First-principles data

crystal  space group  functional  remark  formation energy referenced to the Pmn21 phases of Ag<sub>2</sub>HgSiTe<sub>4</sub> and Ag<sub>2</sub>HgSiSe<sub>4</sub> [meV atom⁻¹]
orthorhombic Ag<sub>2</sub>HgSiTeSe<sub>3</sub>  Pmn2<sub>1</sub>  HSE06  doubtful: it includes the strain energy of another functional's geometry  15.59